1. Hf3Zr2N4 (C2/m), (110) surface, 12.1 Å film: DFT (r2SCAN) vacuum work function 3.51 eV
2. WMoS3Se, neutral selenium vacancy in a sheet, 36 atoms per supercell: r2SCAN+SOC (remark: doubtful) IP 5.95 eV
3. CrRh3 (#194): DFT (r2SCAN) formation energy from the elements -0.12 eV per atom
4. Hf3Zr3CoSb2 (#189), neutral antimony vacancy, supercell size: 27 atoms, reference: pure elements: OFR2 (remark: doubtful: it includes the strain energy of another functional's geometry) formation energy 4.37 eV
5. Be2HgZnSe4 (#8): DFT (PBEsol) hole effective mass (harmonic mean over directions) 0.262 m0
6. Ca2Ir2Ni (#71), (100) surface plane, 4.3 Å thick film: PBEsol+DMFT highest long-lived on-site d-electron moment in the paramagnetic (PM) phase 0.504 μB, maximum short-time (τ = 0) d-shell moment 0.990 μB, mass enhancement factor 2.208
7. Co2Al5 (P63/mmc), As substituting for Co (12-fold site), 1 in 8: DFT (PBEsol) substitution energy E_sub 3.03 eV
8. PbZnTe2, neutral Zn vacancy in a sheet, 36-atom cell: HISS (remark: doubtful) electron affinity (EA) 6.02 eV
9. CsBeF3 (#19): HISS calculated min. direct gap 10.07 eV
10. Mg2RuPt9 (P4/mmm), Ir substituting for Pt (site 3 of 4), 1 in 18: OFR2 density of states N(E) averaged over approximately E_F ± 0.4 eV 0.954 states/eV per atom
11. W (#223): DFT (r2SCAN) cell parameter a 5.053 Å; vs experimental value: a = 5.04 Å (β, cubic)
12. TaW2B4 (#71): DFT (r2SCAN) V/N 9.8 Å3/atom
13. Sr5Au2Ag (#69), indium at the gold position, 1 out of 8: optB86b-vdW density of states N(E) averaged over approximately E_F ± 0.4 eV 0.724 states/eV per atom
14. RhCo2Ni2Al5 (#123), (110) surface plane, 4.0 Å thick film: PBEsol+SOC (remark: doubtful: it includes the strain energy of another functional's geometry) surface energy 2.20 J/m²
15. Ba4Ta2O9 (#176), strontium at the tantalum position, 1 out of 4: WC total spin magnetic moment of the cell 3 μB, largest on-site spin moment 0.886 μB
16. CaCu2Al (#166), (10-10) surface plane, 12.1 Å thick film: r2SCAN+D3(BJ) vacuum work function 3.63 eV
17. FeCo2Pt3Ni2 (#99), (110) surface plane, 7.6 Å thick film: DFT (r2SCAN) density of states N(E) averaged over approximately E_F ± 0.2 eV 0.850 states/eV per atom, spin polarization P close to the Fermi level -52.36 %, largest on-site spin moment 3.278 μB
18. LaScLu2S6 (#31): PET-OMAD-S (machine-learned potential) v_t (polycrystal) 2.161 km s⁻¹, Debye temperature from elastic constants 256.4 K
19. CoPt2Ni (#166): hybrid DFT (HSE06) (remark: doubtful: it includes the strain energy of another functional's geometry) formation energy from the elements -0.38 eV per atom
20. ilmenite-type CaSnO3, silver at the tin position, 1 out of 6: DFT (r2SCAN) cell parameter a 5.529 Å, lattice parameter c 15.33 Å, mean distance between the dopant and its 6 nearest neighbours 2.124 Å, relative change in volume per atom 0.042 %
21. NbPd4 (#87), (100) surface plane, 6.2 Å thick film: vdW-DF3-opt2 (remark: doubtful: it includes the strain energy of another functional's geometry) surface energy 2.38 J/m²
22. IrRhCo10Ni2 (#6): SOGGA (remark: doubtful: it includes the strain energy of another functional's geometry) formation energy from the elements 0.08 eV per atom
23. ZnBi2MnO6 (R3): DFT (r2SCAN) largest on-site spin moment 2.621 μB
24. Ta11Ru (Immm), (001) surface, 13.7 Å film: DFT (r2SCAN) surface energy 2.74 J/m²
25. Ir2PdZn4 (#139), copper at the palladium position, 1 out of 4: HISS density of states N(E) averaged over approximately E_F ± 0.4 eV 0.175 states/eV per atom
26. HfTiMoSi6 (#3), neutral hafnium on the molybdenum site, supercell size: 36 atoms, reference: pure elements: MACE-MPA-0 (machine-learned potential) formation energy 0.16 eV
27. NbAu (#67), vanadium at the niobium position, 1 out of 16: DFT (r2SCAN) cell parameter a 3.647 Å, b-axis length 4.318 Å, lattice parameter c 8.906 Å, mean distance between the dopant and its 12 nearest neighbours 2.895 Å, relative change in volume per atom -0.745 %
28. Ti2Rh (I4/mmm), Pd substituting for Rh, 1 in 9: DFT (r2SCAN) density of states N(E) averaged over approximately E_F ± 0.4 eV 0.586 states/eV per atom
29. Sn2InSbTe5 (#36), sheet, 1-layer slab: vdW-DF-C09 average electron effective mass 0.42 m0
30. La2Pd3AlSi4 (#115), neutral interstitial hydrogen, supercell size: 40 atoms, reference: pure elements: r2SCAN+SOC formation energy 0.55 eV
31. CaCu2S2 (P-3m1), Se substituting for S, 1 in 18: HISS+SOC calculated maximum gap around the Fermi energy 2.945 eV, calculated HOMO-LUMO gap 2.945 eV
32. Sc2Co2RhSn2 (#8): DFT (PBEsol) density of states N(E) averaged over approximately E_F ± 0.4 eV 0.640 states/eV per atom, enthalpy of mixing ΔH_mix from the R3m end members Sc2Rh3Sn2 and Sc2Co3Sn2 6.295 meV atom⁻¹